Simulation summary

Task: estimate the HSE06 result for a (11-20)-oriented ZnTaTiC surface (space group R3m) (4.6 Å thick).
Answer: E_vac − E_F 3.59 eV